Calculated properties

| Compound | Symmetry | System | Theory | Remark | Result |
|---|---|---|---|---|---|
| BeCd2HgS4 | #121 | - | PET-OMat-S (machine-learned potential) | - | bulk modulus 60 GPa |
| RbMg4PAs2 | #123 | - | HSE06 | - | calculated smallest direct gap 2.048 eV; harmonic mean of the directional hole effective masses 0.703 m_e |
| antimony(V) chloride | #194 | pressurized to 0.5 GPa | r²SCAN+D4 | - | conduction-band effective mass 0.42 m_e |
| PtSbSe | #156 | - | PBEsol | without LO-TO splitting | maximum zone-center phonon frequency (no LO-TO splitting) 180 cm^-1 |